Calculated properties

DFT (PBE) gives NaCl-type SnSb an electronic DOS in a window of about ±0.2 eV centered on the Fermi energy of 0.472 states/eV per atom, an average Fermi velocity of 13.07 10⁵ m/s, a Hill-averaged shear modulus GH of 25.61 GPa, an E_VRH of 66.00 GPa, an elastic constant C11 of 122.2 GPa and an elastic constant C12 of 16.94 GPa.

DFT (PBEsol) gives lanthanum ruthenium carbide (LaRuC) [P4/nmm, tetragonal] an electronic DOS in a window of about ±0.2 eV centered on the Fermi energy of 0.941 states/eV per atom, a Hill-averaged shear modulus GH of 34.56 GPa, an E_VRH of 87.76 GPa, an elastic constant C11 of 171.2 GPa, an elastic constant C12 of 78.85 GPa and an elastic constant C13 of 36.42 GPa.

DFT (PBE) gives NaIn intermetallic [Fd-3m, cubic] (+2.4% biaxial strain parallel to (001)) an electronic DOS in a window of about ±0.2 eV centered on the Fermi energy of 0.254 states/eV per atom, an average Fermi velocity of 7.228 10⁵ m/s, a total energy per atom referenced to zero strain of 1.184 meV per atom and an average in-plane normal stress (+ tensile, − compressive) of 0.484 GPa.

DFT (PBE) gives hexagonal VB₂ an electronic DOS in a window of about ±0.2 eV centered on the Fermi energy of 0.412 states/eV per atom and an average Fermi velocity of 4.837 10⁵ m/s.

DFT (r2SCAN) gives Pd₃Cu₃Sn₂ intermetallic [P-6m2, hexagonal] an electronic DOS in a window of about ±0.2 eV centered on the Fermi energy of 0.383 states/eV per atom, a Hill-averaged shear modulus GH of 45.10 GPa, an E_VRH of 122.4 GPa, an elastic constant C11 of 188.0 GPa, an elastic constant C12 of 113.3 GPa and an elastic constant C13 of 111.5 GPa.

DFT (PBEsol) gives TaGa3 [I4/mmm] (+1.2% biaxial strain in the (001) plane) an electronic DOS in a window of about ±0.2 eV centered on the Fermi energy of 0.212 states/eV per atom, a total energy per atom referenced to zero strain of 4.520 meV per atom and an average in-plane normal stress (+ tensile, − compressive) of 3.719 GPa.

PW91 predicts that H-phase Ti₂AlN (10 GPa) has an electronic DOS in a window of about ±0.2 eV centered on the Fermi energy of 0.446 states/eV per atom.

AM05 predicts that CsCl-type RhAl (6 GPa) has an electronic DOS in a window of about ±0.2 eV centered on the Fermi energy of 0.246 states/eV per atom, an average Fermi velocity of 5.974 10⁵ m/s, a Drude ħω_p (rms average over x, y and z) of 4.978 eV and a product of resistivity and electron mean free path, averaged over directions of 16.92 10⁻¹⁶ Ω m².

DFT (PBEsol) predicts that TaIrCo2 [P4/mmm] has an electronic DOS in a window of about ±0.2 eV centered on the Fermi energy of 0.793 states/eV per atom, an average Fermi velocity of 3.166 10⁵ m/s, a Hill-averaged shear modulus GH of 166.5 GPa, an E_VRH of 421.0 GPa, an elastic constant C11 of 463.5 GPa and an elastic constant C12 of 253.3 GPa.

DFT (PBEsol) gives NaCl-type ScS an electronic DOS in a window of about ±0.2 eV centered on the Fermi energy of 0.504 states/eV per atom, an average Fermi velocity of 7.556 10⁵ m/s, a Drude ħω_p (rms average over x, y and z) of 6.806 eV and a product of resistivity and electron mean free path, averaged over directions of 8.412 10⁻¹⁶ Ω m².

DFT (PBEsol) gives AuCu3-type ScIn₃ [Pm-3m, cubic] (remark: doubtful) an electronic DOS in a window of about ±0.2 eV centered on the Fermi energy of 0.521 states/eV per atom and an average Fermi velocity of 5.760 10⁵ m/s.

DFT (LDA) predicts that TaZr₂C₂N [P3m1, trigonal] has an electronic DOS in a window of about ±0.2 eV centered on the Fermi energy of 0.298 states/eV per atom.